{"formula": "CaF2-type CoSi2", "case": "at 4 GPa", "xc": "WC", "remark": "doubtful: it includes the strain energy of another functional's geometry", "enthalpy with the P-3m1 phase taken as zero [meV per atom]": -291.2}